Crystal, Case, Functional, Remark, Share of the named motion in the band [%]
H-terminated Si(100)-(2×1) (one H per dimer atom), "band of the skeletal bend at CH bonded to two C and Ru (mixed with the antisymmetric Ru-C stretch of CH bonded to two C and Ru; the lower in wavenumber of 2 such; one mode per cell) at the reacting site after the step Si-H* + Ru(EtCp)(dmpd) → Si-Ru(EtCp)* + Hdmpd (dmpd = 2,4-dimethylpentadienyl), in-plane cell area of 1.2 nm²", r2SCAN+rVV10, the product may have lower forms, 52
α-cristobalite SiO₂(101) slab bearing 4.9 single silanols (≡Si-OH) per square nanometer of surface, "band of the rock of CH3 bonded to Mo (mixed with the Mo-C stretch of CH3 bonded to Mo; the lower in wavenumber of 2 such; one mode per cell) at the reacting site after the step O-MoCl4* + AlMe3 → O-MoMeCl3* + AlMe2Cl (earlier: MoCl5 binds at O-H and loses Cl as HCl), in-plane cell area of 1.6 nm²", r2SCAN+rVV10, the product may have lower forms, 71
AlN(101̄0) fully covered with Al–NH₂ and N–H groups (one adsorbate per top-layer Al or N), "band of the rock of NH2 bonded to Al (mixed with the Al-N stretch of NH2 bonded to Al; the lower in wavenumber of 2 such; 2 modes per cell) at the reacting site before the step N-H* + N-Hf(NH2)3* → (N)2Hf(NH2)2* + NH3 (earlier: HfCl4 binds at N-H and loses Cl as HCl, then NH3 replaces the grafted group's Cl with NH2, releasing HCl (three times)), in-plane cell area of 0.9 nm²", r2SCAN+rVV10, -, 47
hydroxylated hexagonal La₂O₃(0001) surface with 10.0 OH/nm², "band of the bend of OH bonded to three La (one mode per cell) at the reacting site after the step O-H* + SiMe3(NMe2) → O-SiMe3* + HNMe2, in-plane cell area of 1.2 nm²", r2SCAN+rVV10, one of several forms of this termination; the product may have lower forms, 79